DFT results

## chalcopyrite GaAgS₂ (No. 122), Mo_Ga, 1 of 10 replaced
PBEsol results
substitutional energy: 2.21 eV

## scandium palladium oxide (Sc₃PdO) (No. 63)
vdW-DF2 results
D(E) averaged from about 0.4 eV below to about 0.4 eV above EF: 0.837 states/eV per atom

## Fe₂Pt₄Pd₃ intermetallic (No. 12), (001)-oriented surface, 15.4 Å thick film
PBEsol results
D(E) averaged from about 0.2 eV below to about 0.2 eV above EF: 1.008 states/eV per atom
spin polarization near the Fermi level: -25.84 %

## TbPtP (P-6m2), (11-20) surface, 4.1 Å film
PBEsol results
mean NN distance: 2.513 Å
film thickness (nucleus to nucleus): 2.218 Å
closest atom–atom distance: 2.363 Å